DFT results

Within HSE06, an unsaturated bond on a Ga atom bonded to three N atoms, close to the interface of Al2SiO5 on GaN(0001) (0.9 Å into the GaN from interface 1, the Ga face, (0001), of GaN against Al2SiO5, total charge 0, reaction: among the atoms of Ga• + H2, a step that breaks H-H and forms Ga-H) (remark: one path at one site in one model; the end was held apart, and is no minimum; not checked against measurements) is found to have a formation energy of the final state from the neutral dangling bond and gas-phase H2 of 1.54 eV.